We ran GGA-PBEsol on Cu2HgPbS4 in I-42m (at 3 GPa) (remark: without LO-TO splitting) and found that its highest optical phonon frequency at Γ is 311 cm-1.

We ran rVV10 on Sn2ZrS6 in R-3 (same cell size and shape as ZrSn2Se6) (remark: without LO-TO splitting) and found that its highest optical phonon frequency at Γ is 270 cm-1.